Simulation summary

[DFT (r2SCAN)] ordered Hg₀.₅Cd₀.₅In₃Ge₃SbO₁₄ (space group C2/m, monoclinic): average volume per atom = 11.0 Å³/atom
[DFT (r2SCAN)] Nb20Co3Pt6Al (space group Pm): modulus of elasticity in shear = 96 GPa, E = 250 GPa
[r²SCANh] TiZnAg₁₅P₁₅N₃₂ (space group I-4, tetragonal): net magnetization = 0.00 μB/atom
[DFT (r2SCAN)] Cr4AlB4 (space group Immm): modulus of elasticity in shear = 215 GPa, E = 498 GPa
[r²SCAN+D4] Si₂Te (space group Cmcm, orthorhombic): theoretical density = 3.91 g/cm3, energy relative to competing phases = 56 meV per atom, electronic density of states at the Fermi level N(E_F) = 0.07 per eV per atom
[DFT (r2SCAN)] TaWAu (space group P4/mmm): theoretical density = 18.46 g/cm3, energy relative to competing phases = 32 meV per atom, cohesive energy = 6.52 eV/atom, electronic density of states at the Fermi level N(E_F) = 0.43 per eV per atom
[r²SCAN+U] SnCrAsO₆ (space group P4₂nm, tetragonal): bulk modulus B = 227 GPa
[DFT (r2SCAN)] Sc₂Cu₂O₅ (space group Pna2₁, orthorhombic): bulk modulus B = 156 GPa
[r²SCAN+U] Mn₁₅O₁₆ (space group Cmmm, orthorhombic): net magnetization = 0.10 μB/atom
[DFT (r2SCAN)] ScY₃O₆ (space group R3, rhombohedral): bulk modulus B = 155 GPa
[DFT-PBEsol] Ag₂Ge₁₃O₂₄ (space group P2₁/c, monoclinic): average volume per atom = 10.5 Å³/atom
[hybrid DFT (HSE06)] CaScTiO4F (space group Pnma): net magnetization = 0.00 μB/atom